Simulation summary

We ran r2SCAN+rVV10 on GaN(101̄0) terminated by one OH per top Ga and one H per top N, after OH→Br substitution of 1.0 per nm² (0.99 nm² surface cell) (remark: from a provisional projection) and found that its baseline mean ICOHP per surviving Ga–N back bond, prior to modification, surface Ga that goes on to bond 1 added Br is -5.52 eV and its mean ICOHP of the intact Ga–N back bonds after modification, for surface Ga bonded to 1 added Br is -5.59 eV.